Calculated properties

| compound | space group | system | functional | result |
|---|---|---|---|---|
| AgY2Ge2 | P4/mbm | neutral Ge antisite on the Ag site (GeAg), 30 atoms/cell | DFT-r2SCAN | density of electronic states g(E) within roughly 0.4 eV on either side of the Fermi level 0.368 states/eV per atom |
| Co3PtNi2 | - | (100) film, about 11 Å thick (on the ordered crystal's own axes) | DFT-r2SCAN | density of electronic states g(E) within roughly 0.2 eV on either side of the Fermi level 0.948 states/eV per atom; spin polarisation in the vicinity of the Fermi level -69.39 %; maximum site-projected spin moment 2.053 Bohr magnetons |